Calculated properties

We ran ωB97X-D3(BJ) on gaseous AlMe2(CH2Ph)⁺ (doublet, cation of: (benzyl)dimethylaluminium) and found that its shortest Al–C bond length (central atom to ligand) is 1.922 Å, its max. central atom-ligand distance d(Al-C) is 2.196 Å, its smallest angle between two Al–C bonds at the same Al atom is 111 ° and its widest C–Al–C angle is 138 °.

We ran ωB97X-D3(BJ) on gaseous AlCpCl2⁻ (doublet, rearranged, anion of: dichloro(cyclopentadienyl)aluminium) and found that its shortest Al–C distance is 2.088 Å and its shortest Al–Cl distance is 2.211 Å.

When gaseous AlMe2(vinyl) (name: dimethyl(vinyl)aluminium) is calculated with ωB97X-D3(BJ), the shortest Al–C bond length (central atom to ligand) is 1.947 Å, the max. central atom-ligand distance d(Al-C) is 1.953 Å, the smallest angle between two Al–C bonds at the same Al atom is 117 ° and the widest C–Al–C angle is 122 °.

When gaseous Al(MeCp)Me (name: methyl(methylcyclopentadienyl)aluminium) is calculated with ωB97X-D3(BJ), the shortest Al–C bond length (central atom to ligand) is 1.996 Å, the max. central atom-ligand distance d(Al-C) is 2.390 Å and the C-Al-MeCp angle is 130 degrees.

We ran ωB97X-D3(BJ) on gaseous AlMe2Cl⁺ (doublet, cation of: chlorodimethylaluminium (DMAC)) and found that its shortest Al–C bond length (central atom to ligand) is 1.928 Å, its max. central atom-ligand distance d(Al-C) is 2.218 Å, its internuclear separation R(Al–Cl) is 2.031 Å, its ∠C–Al–C is 105 °, its minimum C-Al-Cl angle is 108 ° and its maximum C-Al-Cl angle is 146 °.

When gaseous AlMe2(CH2SiMe3) is calculated with PBE0-D3(BJ), the shortest Al-C bond in the coordination sphere of the central atom is 1.951 Å, the d_max(Al-C), center to ligand is 1.958 Å, the intrinsic atomic orbital charge on the central Al is 1.15 e and the q(Al) of the central atom from Bader analysis is 2.30 e.

We ran ωB97X-D3(BJ) on gaseous AlMe(iPr)⁺ (singlet, cation of: isopropyl(methyl)aluminium) and found that its shortest Al–C bond length (central atom to ligand) is 1.907 Å, its max. central atom-ligand distance d(Al-C) is 1.930 Å and its ∠C–Al–C is 179 °.

When gaseous AlMe3(SMe2)⁺ (doublet, cation of: (dimethyl sulfide)trimethylaluminium) is calculated with ωB97X-D3(BJ), the shortest Al–C bond length (central atom to ligand) is 1.934 Å, the max. central atom-ligand distance d(Al-C) is 2.346 Å, the internuclear separation R(Al–S) is 2.374 Å, the smallest angle between two Al–C bonds at the same Al atom is 100 °, the widest C–Al–C angle is 136 ° and the minimum C-Al-S angle is 96 °.